Simulation summary

r2SCAN+U predicts that the MnFe6In3GaTiO18(01-11) surface (P3) has a surface energy of 1.40 J/m2.
r2SCAN predicts that the tetragonal molybdenum nickel boride(3 0 1) surface (no spin) has a surface energy of 3.19 J/m2.
r2SCAN predicts that the Zn2Co3IrS8(10-11) surface (R-3m) (no spin) has a surface energy of 1.11 J/m2.
r2SCAN gives the Ca2RuTcO6(0 0 1) surface (P2_1/c) a surface energy of 1.53 J/m2.